First-principles data

Formula & Space group & System & Functional & Remark & Result \\
\hline
W4S4Te3Se & Cm & - & r2SCAN+D3(BJ) & - & shortest bond length from W to its first coordination sphere 2.436 Å; longest W bond length in the first coordination shell 2.701 Å \\
Ru2Co2Ag & I4mm & on the lattice of Ru2Co2Cu & GGA-PBEsol & - & v$_t$ (polycrystal) 3.521 km s⁻¹; θ$_D$ from elastic constants 516.4 K \\
Ti5Co4Al & P4/mmm & -1% biaxial strain in the (110) plane & r²SCAN & doubtful & net magnetic moment μ 0.41 μB/atom \\
HfZr$_4$N$_5$ & I4/mmm & biaxially strained by +2.4% in the (001) plane & PET-MAD-S 1.6 (machine-learned potential) & - & average volume per atom 12.5 A^3/atom \\
As$_3$N$_5$ & C2/c & - & vdW-DF3-opt1 & - & electron effective mass 0.35 m_e \\
RuCo$_2$Pt$_5$Ni$_2$ & P2/m & - & SevenNet-0 (machine-learned potential) & - & average volume per atom 13.7 A^3/atom \\
Ba3GeTe4 & P4/mmm & - & TASK & doubtful & harmonic mean of the directional hole effective masses 0.286 m_e \\
WMo$_2$TaSe$_8$ & P3m1 & - & r2SCAN+D3(BJ) & - & compression modulus 52 GPa \\
Nb2SSeTe2 & No. 156 & (0001) biaxial strain, ε = +0.5% & HSE & - & calculated E$_{gap}$ 0.00 eV \\
BaSrAu$_2$Sn & Imm2 & Imm2 ordering, 47% unlike pairs & GGA-PBEsol & - & average volume per atom 28.0 A^3/atom \\
FeBi$_6$O$_{12}$ & R$\bar{3}$ & - & r²SCAN & - & density ρ 9.069 g/cm3; avg. NN distance r$_{NN}$ 2.086 Å; cell length a 10.11 Å; unit-cell edge length c 9.320 Å; Fe-site bond length averaged over the 6 nearest neighbours 1.902 Å \\
GeSc$_4$Se$_7$ & P$\bar{3}$m1 & +2.25% uniaxial deformation along [11$\bar{2}$0], cell otherwise fixed & r2SCAN+rVV10 & - & strain energy per atom 3.598 meV atom⁻¹; σ$_{uniaxial}$ (tensile > 0) 2.186 GPa \\
InSc$_3$N$_4$ & R3m & biaxially strained by +3.6% in the (0001) plane & SevenNet-l3i5 (machine-learned potential) & - & strain energy per atom 27.47 meV atom⁻¹; ⟨σ$_∥$⟩ (tension positive) 7.770 GPa \\
ZrRhAl$_5$ & P4/mmm & biaxially strained by -1.6% in the (100) plane & LDA & - & DOS near E$_F$ (about ±0.2 eV) 0.321 states/eV per atom; strain energy per atom 8.050 meV atom⁻¹; ⟨σ$_∥$⟩ (tension positive) -4.947 GPa \\
Ge3SbO4F3 & R3 & - & r2SCAN+rVV10 & - & ΔE$_f$ -1.65 eV/atom \\
MgYPd$_5$AsP & P4mm & - & MACE-MPA-0 (machine-learned potential) & - & average volume per atom 16.6 A^3/atom \\
Ge$_3$Si$_3$N$_8$ & C2 & - & evGW@r2SCAN & - & calculated E$_{gap}$ 5.42 eV \\
HfPtVS$_6$ & P$\bar{3}$1m & - & PBEsol+DMFT & - & maximum dynamically screened moment of a d shell in the paramagnetic state 0.865 Bohr magnetons; largest unscreened (instantaneous) d-shell local moment 1.898 Bohr magnetons; quasiparticle mass enhancement 1.768 \\
Cs$_2$MnF$_4$ & I4/mmm & - & OFR2 & - & maximum site-projected spin moment 4.538 Bohr magnetons \\
Cu$_5$Al$_4$ & I4/mmm & - & HSE & - & DOS near E$_F$ (about ±0.2 eV) 0.220 states/eV per atom \\
La3NbO7 & Pnma & - & GGA-PBEsol & - & calculated smallest direct gap 2.991 eV \\
Na$_2$CdGeSe$_2$Te$_2$ & Fmm2 & - & SevenNet-0 (machine-learned potential) & - & average volume per atom 33.3 A^3/atom \\
Pb$_3$CdTe$_4$ & P$\bar{4}$3m & at the lattice parameters of Pb$_3$ZnTe$_4$ & PBE0 & - & calculated E$_{gap}$ 1.26 eV \\
PbSn$_2$HgTe$_4$ & Imma & Imma ordering, 46% unlike pairs & GGA-PBEsol & - & DOS near E$_F$ (about ±0.4 eV) 0.360 states/eV per atom; energy relative to the P2/m ordering -0.150 meV atom⁻¹ \\